| Formula | Space group | System | Theory | Result |
|---|---|---|---|---|
| phosphorus trifluoride (PF$_3$) | No. 186 | (21$\bar{3}$2) slab | r2SCAN+rVV10 | surface energy 0.1 J/m² |
| ordered MnGe$_{0.5}$Si$_{0.5}$ | No. 4 | - | r2SCAN meta-GGA | formation energy -0.2 eV per atom |